At the DFT (r2SCAN) level, barium aluminum tantalate(110) surface (Fm-3m) shows an ionization energy of 6.01 eV. According to DFT (r2SCAN), Y2VO4(PO4) (I-4m2) has a net magnetic moment of 0.00 μB/atom. According to r2SCAN+rVV10, tungsten dinitride(211) surface (Fd-3m) (remark: may be polar) has a surface energy of 1.47 J/m2. At the DFT (r2SCAN) level, the (001) surface of Sc3Ni2Si3 (Cmcm) (no spin) shows a surface energy of 1.60 J/m2. According to r2SCAN+rVV10, Rh<sub>5</sub>Bi<sub>8</sub> (P-1) has a volume of 23.8 Å³/atom. According to r2SCAN, against HSE06's band edges, interstitial H in LiBaCuSiTe4 (I-4) has a defect's donor level, below the conduction-band bottom of 0.88 eV, a defect's acceptor level, above the valence-band top of 0.78 eV, a defect's deepest level, from the nearer band edge of 0.60 eV and a formation energy of interstitial H⁺ at the valence-band top of 1.12 eV. According to DFT (r2SCAN), CoNiGaSnGe (P3m1) has a net magnetic moment of 0.00 μB/atom. At the DFT (r2SCAN) level, Fe<sub>3</sub>GaSb (P-6m2) shows a formation energy of -0.03 eV/atom. At the DFT (PBEsol) level, HfNb3Ge4Sb3Te (P4mm) shows a formation energy of -0.47 eV/atom. At the DFT (r2SCAN) level, the (0001) surface of Ni3InGa2 (P6/mmm) (no spin) shows a surface energy of 1.15 J/m2. According to DFT (r2SCAN), Ta<sub>2</sub>CdC (R-3m) has a computed band gap of 0.00 eV. At the DFT (r2SCAN) level, Ni<sub>9</sub>Al<sub>6</sub>Si<sub>10</sub> (R3m) shows a bulk modulus of 165 GPa. According to DFT (r2SCAN), Y<sub>2</sub>Pd<sub>2</sub>O<sub>5</sub> (P4<sub>2</sub>/m) has a density of 6.97 g/cm³, an energy above competing phases of 3 meV/atom and a cohesive energy of 5.82 eV/atom. According to DFT (PBEsol), PtGe<sub>3</sub>O<sub>8</sub> (C2/m) has a formation energy of -1.45 eV/atom. According to DFT (r2SCAN), Li<sub>2</sub>CuN (P-3m1) has a volume of 10.7 Å³/atom. According to r2SCAN+rVV10, TlYW<sub>2</sub>O<sub>8</sub> (C2/c) has a bulk modulus of 114 GPa. According to DFT (r2SCAN), H<sub>i</sub> in Zr<sub>24</sub>N<sub>31</sub> (Pm) has a binding energy of one added H atom of 0.61 eV, a volume that one added H atom takes up of 3.1 Å³ and a change of the cell's net moment with one H atom added of 0.00 μB. According to hybrid DFT (HSE06), SrCu<sub>7</sub>Mn<sub>4</sub>GaGe<sub>3</sub>Se<sub>16</sub> (P1) has a computed band gap of 1.27 eV. According to DFT (r2SCAN), cubic calcium metatantalate(100) surface has a surface energy of 1.28 J/m2. According to DFT (r2SCAN), V<sub>Ni</sub><sup>0</sup> in Ni<sub>2</sub>Pt (I4<sub>1</sub>/amd) has a change of the net moment by a vacancy of -0.73 μB. According to hybrid DFT (HSE06), GaSnTaO<sub>6</sub> (Pbcn) has a computed least direct gap of 5.26 eV and an energy above competing phases of 30 meV/atom. According to HSEsol, ordered Mg<sub>0.5</sub>Zn<sub>0.5</sub>Te (P-4m2) has a formation energy of -0.78 eV/atom. At the r2SCAN+D4 level, BiRh<sub>2</sub>Te<sub>3</sub> (P-3m1) shows a shear modulus of 28 GPa and a Young's modulus of 73 GPa. At the DFT (r2SCAN) level, the (131) surface of TiV5C6 (C2/m) shows a surface energy of 1.43 J/m2. According to DFT (r2SCAN), V<sub>Si</sub><sup>0</sup> in MgSi<sub>2</sub>C<sub>2</sub> (R-3m) (μ_Si at the Si-rich limit) has a formation energy of 4.72 eV. At the r2SCAN+rVV10 level, Be2SnSiP4 (I-4) shows a shear modulus of 63 GPa and a Young's modulus of 154 GPa. According to DFT (r2SCAN), Sc<sub>2</sub>ZrTlP<sub>2</sub>S<sub>2</sub>(0001) surface (P6<sub>3</sub>/mmc) (remark: on (0001), next to S and Sc) has an energy of H2's fragments side by side in r2SCAN of 1.66 eV. According to DFT (r2SCAN), Sr<sub>4</sub>Al<sub>2</sub>Sb<sub>2</sub>Se<sub>3</sub> (R-3m) has a net magnetic moment of 0.00 μB/atom. According to DFT (r2SCAN), CrRe3N2 (P-6m2) (no spin) has a formation energy of -0.21 eV/atom. According to DFT (r2SCAN), Ni<sub>4</sub>GeAs(10-1) surface (P2<sub>1</sub>/m) (spin polarization neglected) has a surface energy of 1.14 J/m2. According to DFT (r2SCAN), ordered ZnGa<sub>0.6</sub>Al<sub>0.4</sub>AsS(152) surface (Pmm2) has a surface energy of 0.64 J/m2. According to DFT (PBEsol), Hf<sub>3</sub>GaPb<sub>2</sub>B<sub>3</sub> (P321) has a shear modulus of 81 GPa and a Young's modulus of 200 GPa.